First-principles data

LaCuO3 (No. 57) by r2SCAN (remark: doubtful) => directionally averaged hole effective mass (harmonic mean) 2.147 mₑ
(11-20) PtNi2Cu3 surface (No. 156), 3.9 Å film by r2SCAN (remark: doubtful) => surface formation energy 2.0 J m-2
RaGa2Br6 (R3), sheet, 4 layers by mTASK (remark: doubtful) => electron affinity (EA) 2.7 eV
HfPt2Se3Te3 (Cm), sheet, 2 layers by r2SCAN+D3(BJ) => computed electronic band gap 0.2 eV
(1 0 0) BaCaCdAs2 surface (No. 36), 8.8 Å film by HISS => electron affinity (EA) 2.8 eV
LaCoIrGe2 (No. 119), neutral cobalt-on-germanium antisite defect, 25-atom cell, from the pure elements by N12 (remark: doubtful: it includes the strain energy of another functional's geometry) => E_f 2.2 eV
AgCuZnSnTe4 (No. 82), gold replacing zinc, 1 in 5 by LDA (remark: doubtful: it includes the strain energy of another functional's geometry) => substitution energy 0.7 eV
Sr2Cu3S3O2 (No. 44) by LDA => average volume per atom 16 Å^3/atom
Th2Ge (No. 140) by PBEsol => N(E) within ~0.2 eV of EF 0.731 states/eV per atom
(1 1 0) YScCu2 surface (No. 123), 4.7 Å film by r2SCAN => mean nearest-neighbour distance 2.600 Å, separation of the film's two opposite outermost atomic planes 2.628 Å, minimum interatomic distance 2.536 Å
CaYNi2As2 (No. 194), zinc replacing nickel, 1 in 12 by r2SCAN+rVV10 => substitution energy 0.3 eV
Ag2TeI6 (No. 148) by PBEsol+D3 => incompressibility 25 GPa
Sr2HgPBi (No. 11), neutral phosphorus-on-mercury antisite defect, 30-atom cell by PBEsol (remark: doubtful: it relaxed to a cell whose proportions differ from the given one's by over 8%) => computed HOMO-LUMO energy gap ΔEHL 0.000 eV
InSn2 (No. 139) by MACE-MPA-0 (machine-learned potential) => E_f 0.0 eV per atom
In3Ga2AlSb6 (No. 3), neutral indium monovacancy (site 1 of 2), 24-atom cell, from the pure elements by WC (remark: doubtful: it includes the strain energy of another functional's geometry) => E_f 2.2 eV
La2Au4Ga3Si (No. 115), neutral lanthanum-on-gallium antisite defect (4-fold site), 30-atom cell, from the pure elements by r2SCAN => E_f 1.0 eV
Hf2VZn (No. 123), neutral zinc-on-hafnium antisite defect, 32-atom cell by HSE06 => N(E) within ~0.4 eV of EF 0.478 states/eV per atom, spin polarization P close to the Fermi level -26.73 %, total magnetic moment per cell 19.06 μ_B, maximum spin magnetic moment on a single atom 2.338 μ_B
Au4In5Sn3 (No. 42), neutral gold monovacancy, 24-atom cell, from the pure elements by SOGGA => E_f 1.1 eV
CaAg6In6 (No. 12) by optB88-vdW => N(E) within ~0.4 eV of EF 0.344 states/eV per atom
(0 0 1) NiSiO3 surface (No. 15), 9.7 Å film by r2SCAN+rVV10 (remark: doubtful: the cells may differ in a second way, such as a distortion that only some of them made, so their differences needn't come from the stated change) => surface formation energy 1.5 J m-2
Sc2Pt7RhIn6 (No. 6) by HSE06 => average volume per atom 18 Å^3/atom
Sc5Ni (No. 2) by OFR2 => N(E) within ~0.4 eV of EF 1.327 states/eV per atom
(1 0 0) Hf4Ru3Ir surface (No. 139), 9.1 Å film by HSE06 => N(E) within ~0.2 eV of EF 0.400 states/eV per atom
CoAuCuSn3 (P-3m1), Pd substituting for Cu, 1 in 6 by r2SCAN-L (remark: doubtful: it includes the strain energy of another functional's geometry) => substitution energy -0.8 eV
IrPd5 (No. 187), silver replacing palladium (site 2 of 3), 1 in 45 by PBEsol => substitution energy 0.0 eV
(10-10) Hf3IrAu2Al3 surface (No. 189), 11.6 Å film by HISS => computed electronic band gap 0.0 eV
thortveitite-type In2Ge2O7 (No. 12), tantalum replacing indium, 25% Ta by r2SCAN (remark: doubtful) => cell parameter along the b axis 8.809 Å
Y2Pt4InGa (No. 164) by r2SCAN+D3(BJ) => computed electronic band gap 0.0 eV
AgSn2TeSe3 (No. 166), neutral tin-on-tellurium antisite defect, 28-atom cell, from the pure elements by optB88-vdW (remark: doubtful: it includes the strain energy of another functional's geometry) => E_f 0.6 eV
WP4 (C2/c) by PBEsol => N(E) within ~0.2 eV of EF 0.111 states/eV per atom, arithmetic mean of the Voigt and Reuss shear moduli 101.1 GPa, E_Hill 248.8 GPa, Poisson's ratio (Hill) 0.231, longitudinal wave velocity of the polycrystalline aggregate 6.720 km s⁻¹, transverse elastic wave velocity in the polycrystal 3.977 km s⁻¹
RuNi7 (Fm-3m), Co substituting for Ru, 1 in 4 by r2SCAN => N(E) within ~0.4 eV of EF 1.077 states/eV per atom, spin polarization P close to the Fermi level -67.05 %, total magnetic moment per cell 28.33 μ_B, maximum spin magnetic moment on a single atom 1.998 μ_B
(0 0 1) Li9BiSb2 surface (No. 71), 6.9 Å film by LAK => ionization potential (IP) 4.0 eV